| formula | space group | system | method | remark | result |
|---|---|---|---|---|---|
| Ti(NMe2)4 adsorbed on bare InP(110) | - | coverage 0.68 per nm², intact | r2SCAN+rVV10 | - | shortest bond from adsorbate Ti to surface P 2.93 Å; shortest bond from adsorbate N to surface In 2.31 Å; largest change in Ti-N bond length on adsorption 0.177 Å; largest change in C-N bond length on adsorption 0.028 Å |
| gallium adatom on a single layer of GaSe in vacuum, with no substrate | - | - | rev-vdW-DF2 | a carrier spreads over the cell; not checked against measurements | binding energy of the free neutral atom to the sheet (positive if bound) 1.10 eV |
| low-density amorphous InGaZnO4 (5.24 g/cm³) | - | O atom (bonded to 2 Ga and 1 Zn; 3.02 Å from the defect) at an O vacancy holding two H (charge 0; as two H on metals; the missing O was bonded to 2 Ga and 1 Zn; nearest metals Ga at 1.7 Å, Ga at 1.9 Å, Zn at 3.4 Å, In at 3.9 Å and Ga at 4.1 Å) | DFT-r2SCAN | such values missed their lab check; a learned potential made the glass | quadrupole coupling C_Q of ¹⁷O 4.90 MHz; field-gradient asymmetry η 0.50 |
| gas-phase dissociation SnPhCl3⁻ → SnCl3 + Ph⁻ | - | - | ωB97M-V//ωB97X-D3(BJ) | not checked against measurements | dissociation energy at 0 K 4.04 eV |
| FSG dielectric (SiOF) with [F] = 7 at.% (Si36F8O68) | - | reaction Si-O + H2 → Si-H + H-O of one molecule with one Si-O bond, mean over 3 typical bonds | r2SCAN on r2SCAN+rVV10 geometries | barely checked against measurements; the glass is a bond-switching model; probably about 0.2 eV too low, to judge by coupled cluster on molecules; at some sites a higher saddle may lie on the way | transition-state energy (relative to the free gas and the empty glass) 2.74 eV; activation barrier (from the molecule's lowest state beside the bond) 2.79 eV |
| Ti(NMe2)4 adsorbed on bare Ni(111) | - | coverage 1.20 per nm², intact | rev-vdW-DF2 | the same calculation in r2SCAN+rVV10 missed its lab check | adsorption energy (negative if bound) -2.05 eV |
| gaseous RuF6 | - | name: ruthenium hexafluoride | ωB97M-V//ωB97X-D3(BJ) | not checked against measurements; far from the other functionals | adiabatic electron affinity 6.97 eV; anion vertical detachment energy 7.24 eV |
| tetragonal Cu2HgSnTe4 | I-42m, #121 | r2SCAN structure | r2SCAN + Boltzmann transport with a constant mean free path | this method missed its lab check; without dispersion, so weakly bound layers or chains may lie too far apart; its Fermi surface is small, so slight doping could change this greatly; it has a gap, or nearly one, in some functional, so may be no metal | ordinary weak-field Hall coefficient at 295 K (negative if electron-like) (field along a) -343 ×10⁻¹⁰ m³/C; ordinary weak-field Hall coefficient at 295 K (negative if electron-like) (field along c) -964 ×10⁻¹⁰ m³/C; ordinary weak-field Hall coefficient at 295 K (negative if electron-like) (averaged over directions) -550 ×10⁻¹⁰ m³/C |
| gas-phase reaction Cu(acac)(py) → Cu(acac) + pyridine | - | acac: acetylacetonato, py: pyridine | a collision-limit estimate on CCSD(T)//PBE0-D3(BJ) | not checked against measurements | log10 of an upper bound on the high-pressure rate constant in s⁻¹ (200 °C) 3.0; log10 of an upper bound on the high-pressure rate constant in s⁻¹ (300 °C) 5.7; log10 of an upper bound on the high-pressure rate constant in s⁻¹ (400 °C) 7.6 |
| bare TiN(100) | - | reaction [C6H6N]* + Mo(C6H6)2 → [C6H6N]Mo(C6H6)* + C6H6 at a full inhibitor layer of aniline (bound by aniline → C6H6N* + ½ H2; 4.5 per nm²), less one molecule per cell,, 1.78 nm² cell | optB88-vdW//r2SCAN+rVV10 | not checked against measurements; a structure isn't fully relaxed; an unconfirmed saddle; other bonds change too | transition-state energy (relative to the separated reactants) 0.99 eV |
| Si0.5Ge0.5(100)-(2×1), with one H on each dimer atom | - | etch step (*GeH)(*Si)2SiH + HF(g) → (*Si)2SiHF + *GeH2 (HF breaking the Si-Ge dimer bond), at the Si that starts bonded to H at 1.49, Si at 2.35, Si at 2.36 and Ge at 2.46 Å, whose 2.46 Å bond breaks, 1.22 nm² cell | r2SCAN+rVV10 | one random arrangement of the alloy | length of the new Si-F bond in the product 1.61 Å; length of the new Ge-H bond in the product 1.53 Å |
| a-SiO2 (4.1 OH/nm²) | - | reaction OH* + MeSH → SMe* + H2O (MeSH = methanethiol), 1.45 nm² cell | r2SCAN+rVV10 | this method missed its lab check on barriers; one patch of a glass that a learned potential made; the reference surface relaxed to a lower form; the slab has a lower form | transition-state energy (relative to the separated reactants) 1.08 eV |
| Mo(CO)2(ads) → Mo(CO)(ads) + CO(ads) on hexagonal MoSi2(10-11) (Si termination) | - | - | rev-vdW-DF2 | this method missed its lab check; the surface itself rearranges; only an estimate, as no saddle converged | activation barrier from the adsorbed reactant 0.77 eV |
| H + Br system (two neutral atoms in free space) | - | lowest electronic state found, head-on collision, by centre-of-mass energy | scalar-relativistic LDA | not checked against measurements | distance of closest approach (at 1 eV) 0.985 Å; distance of closest approach (at 3 eV) 0.938 Å; distance of closest approach (at 10 eV) 0.830 Å; distance of closest approach (at 30 eV) 0.675 Å; distance of closest approach (at 100 eV) 0.4671 Å; distance of closest approach (at 300 eV) 0.2979 Å |
| cubic Au | Fm-3m, #225 | Al–vacancy pair (AlAu–VAu), in the lowest form on its migration path | RPBE | a rival form or path lies close; the same calculation in PBEsol missed its lab check | relaxation volume -10.7 Å³ |
| hexagonal GaN | P63mc, #186 | wurtzite structure, in shear on (10-10) along [-12-10], other stresses relaxed | DFT-r2SCAN | - | strain normal to the plane (at 1.4% shear strain) 0.0 %; strain normal to the plane (at 3.5% shear strain) 0.1 %; strain normal to the plane (at 7% shear strain) 0.4 %; strain normal to the plane (at 10.5% shear strain) 0.8 %; strain normal to the plane (at 14% shear strain) 1.3 %; strain normal to the plane (at 17.5% shear strain) 1.9 % |